Calculated properties

At the PET-MAD-S 1.6 (machine-learned potential) level, ordered InP$_{0.5}$Sb$_{0.5}$ in R3m shows a VRH shear modulus G of 23.84 GPa, a Young's modulus (Voigt–Reuss–Hill average) of 62.02 GPa, a C$_{11}$ of 86.40 GPa, a C$_{12}$ of 34.92 GPa, a C$_{13}$ of 31.25 GPa and a C$_{33}$ of 98.80 GPa. At the MACE-MPA-0 (machine-learned potential) level, TiAgAu in I4mm shows a VRH shear modulus G of 46.55 GPa, a Young's modulus (Voigt–Reuss–Hill average) of 125.8 GPa, a C$_{11}$ of 160.4 GPa, a C$_{12}$ of 145.4 GPa, a C$_{13}$ of 102.6 GPa and a C$_{33}$ of 245.2 GPa. According to SevenNet-l3i5 (machine-learned potential), Rb$_2$Li$_2$ThO$_4$ in C2/m has a VRH shear modulus G of 19.13 GPa, a Young's modulus (Voigt–Reuss–Hill average) of 50.83 GPa, a Poisson's ratio (Hill) of 0.329, a polycrystalline P-wave velocity of 3.854 km s⁻¹, a polycrystalline transverse sound velocity of 1.946 km s⁻¹ and a Debye temperature Θ$_D$ from the average sound velocity of 249.9 K. At the PET-OMAD-S (machine-learned potential) level, WC-type WN shows a VRH shear modulus G of 116.7 GPa, a Young's modulus (Voigt–Reuss–Hill average) of 316.1 GPa, a C$_{11}$ of 553.9 GPa, a C$_{12}$ of 214.3 GPa, a C$_{13}$ of 286.4 GPa and a C$_{33}$ of 571.0 GPa. When WN (phase not stated) is measured, the Young's modulus is 390 GPa (single crystal). According to PET-OMAD-S (machine-learned potential), Au$_2$Al$_2$SSe$_3$ in C2 has a VRH shear modulus G of 17.13 GPa, a Young's modulus (Voigt–Reuss–Hill average) of 44.78 GPa, a Poisson's ratio (Hill) of 0.307, a polycrystalline P-wave velocity of 3.039 km s⁻¹, a polycrystalline transverse sound velocity of 1.603 km s⁻¹ and a Debye temperature Θ$_D$ from the average sound velocity of 189.5 K. At the PET-OMAD-S (machine-learned potential) level, CsLuO$_2$ in P6$_3$/mmc shows a VRH shear modulus G of 59.79 GPa, a Young's modulus (Voigt–Reuss–Hill average) of 151.7 GPa, a C$_{11}$ of 169.9 GPa, a C$_{12}$ of 84.05 GPa, a C$_{13}$ of 53.53 GPa and a C$_{33}$ of 271.6 GPa. At the PET-OMAD-S (machine-learned potential) level, BaAuZnIn in R3m shows a VRH shear modulus G of 15.09 GPa, a Young's modulus (Voigt–Reuss–Hill average) of 40.71 GPa, a C$_{11}$ of 83.12 GPa, a C$_{12}$ of 50.35 GPa, a C$_{13}$ of 28.56 GPa and a C$_{33}$ of 49.45 GPa. At the r2SCAN meta-GGA level, InAlPAs in P3m1 shows a VRH shear modulus G of 38.14 GPa, a Young's modulus (Voigt–Reuss–Hill average) of 97.26 GPa, a C$_{11}$ of 127.4 GPa, a C$_{12}$ of 50.14 GPa and a C$_{13}$ of 35.56 GPa. At the PET-OMAD-S (machine-learned potential) level, Ge3Sn6C in R3m shows a VRH shear modulus G of 21.15 GPa, a Young's modulus (Voigt–Reuss–Hill average) of 56.03 GPa, a C$_{11}$ of 80.15 GPa, a C$_{12}$ of 36.78 GPa, a C$_{13}$ of 36.42 GPa and a C$_{33}$ of 102.3 GPa. According to Stillinger-Weber (force field), ZnCd4S3Te2 in P1 has a VRH shear modulus G of 29.76 GPa, a Young's modulus (Voigt–Reuss–Hill average) of 76.10 GPa, a maximum phonon frequency at Γ (simulation cell) of 410.1 1/cm, an alloy formation enthalpy from the C2 parent compounds Zn$_5$S$_3$Te$_2$ and Cd$_5$S$_3$Te$_2$ of 11.44 meV per atom, a Poisson's ratio (Hill) of 0.278 and a polycrystalline P-wave velocity of 4.269 km s⁻¹. According to GFN1-xTB (tight binding), ordered InP$_{0.5}$As$_{0.5}$ in P2$_1$/m has a VRH shear modulus G of 15.29 GPa, a Young's modulus (Voigt–Reuss–Hill average) of 38.25 GPa, a Poisson's ratio (Hill) of 0.251, a calculated Vickers hardness (empirical relation) of 2.309 GPa, a polycrystalline P-wave velocity of 3.039 km s⁻¹ and a polycrystalline transverse sound velocity of 1.752 km s⁻¹. According to MACE-MPA-0 (machine-learned potential), Sc$_3$Pt$_2$Ga in P4/mmm has a VRH shear modulus G of 41.03 GPa, a Young's modulus (Voigt–Reuss–Hill average) of 109.3 GPa, a C$_{11}$ of 144.7 GPa, a C$_{12}$ of 103.8 GPa, a C$_{13}$ of 86.05 GPa and a C$_{33}$ of 137.4 GPa.